MoP in P-6m2, (11-20) surface, 9.7 Å film
functional: PW91
work function: 4.62 eV

MgCd2ZnO4 in R3m, neutral point defect V_Cd (site 2 of 2), periodic cell with 32 atoms
functional: PBEsol
mean outward shift of the defect site's first shell of neighbours: 0.075 Å
largest shift of a host atom: 0.227 Å